compound; space group; system; functional; surface energy [J/m2]
MgNiIn(101); Fddd; spin polarisation off; r2SCAN; 1.13